First-principles data

Q: What does PBE+D3(BJ) give for zirconium monobromide (ZrBr) in R-3m, No. 166 (+2.4% biaxial strain parallel to (0001))?
A: The computed band gap is 0.00 eV.

Q: What does DFT-LDA give for RbCaCl3 in Pm-3m?
A: The volume is 28.4 Å³/atom.